Within r2SCAN meta-GGA, C17H13BrO2Se (#2) is found to have a r2SCAN gap without the coupling of 2.69 eV.